| Compound | Space group | Theory | Result |
|---|---|---|---|
| rhombohedral ordered Cs0.5Rb0.5Br | R-3m, #166 | PBE+D3 | elastic stiffness constant C33 15.35 GPa; elastic stiffness constant C44 8.29 GPa; νH 0.272; isotropic aggregate VP 2.326 km s⁻¹; shear sound speed (polycrystalline) 1.302 km s⁻¹; θD from elastic constants 118.6 K |
| trigonal ordered Mg0.5Zn0.5O | P3m1, #156 | GGA-PBEsol | elastic stiffness constant C33 171.5 GPa; elastic stiffness constant C44 43.19 GPa |
| tetragonal rubidium tetrachloroplatinate | P4/mmm, #123 | GGA-PBEsol | elastic stiffness constant C33 22.52 GPa; elastic stiffness constant C44 7.93 GPa; νH 0.253; isotropic aggregate VP 2.455 km s⁻¹; shear sound speed (polycrystalline) 1.412 km s⁻¹; θD from elastic constants 147.7 K |
| tetragonal ordered Sc0.75In0.25N | I4/mmm, #139 | GGA-PBE | elastic stiffness constant C33 323.1 GPa; elastic stiffness constant C44 147.0 GPa; νH 0.221; isotropic aggregate VP 8.207 km s⁻¹; shear sound speed (polycrystalline) 4.914 km s⁻¹; θD from elastic constants 709.3 K |